First-principles data

At the r²SCAN+rVV10 level, the (10-10) surface of ZrS2 (space group P-3m1) (1T polytype, 15.9 Å slab, relaxed in the 1×1 cell, cut between atomic planes 1.06 Å apart, with S outermost on both sides) (remark: may be a surface state) shows an ionization energy from the highest occupied level of 6.73 eV.
According to binary-encounter-Bethe (BEB) theory on G0W0 levels//ωB97X-D3(BJ), gaseous Sn(OH)(OiPr) (name: hydroxo(isopropoxo)tin) (remark: not checked against measurements) has a Maxwell-averaged electron ionisation rate coefficient ⟨σv⟩ at Te = 2 eV of 3.8e-16 m³/s, a Maxwell-averaged electron ionisation rate coefficient ⟨σv⟩ at Te = 3 eV of 3.2e-15 m³/s, a Maxwell-averaged electron ionisation rate coefficient ⟨σv⟩ at Te = 5 eV of 2.2e-14 m³/s and a Maxwell-averaged electron ionisation rate coefficient ⟨σv⟩ at Te = 10 eV of 1.1e-13 m³/s.
According to PBEsol on HSE06 geometries, F on O's site next to La on Zr's site in HfZrO4 (space group Pc) (polar orthorhombic phase, Hf and Zr in alternate (001) planes, charge -1, spin 1/2, on the O site with 1 Hf and 2 Zr at a mean 2.11 Å, about C1 symmetry, nucleus: Zr with 6 O at 2.11 to 2.42 Å and 1 F at 2.17 Å, with the most spin) (remark: hardly checked against measurements for such a metal; this charge is never the stable one; much of the isotropic part may be the PAW potential's error; the isotropic part is numerically unsure by about 3 MHz; the orbital term is left out, and may be large; the isotropic part lacks core polarization) has a ⁹¹Zr isotropic hyperfine coupling constant of 53.7 MHz.
At the r²SCAN+rVV10 level, a single B adatom on monolayer h-BN (remark: not checked against measurements) shows an adatom adsorption energy E_ads (gas-phase atom as zero, negative if bound) of -0.657 eV.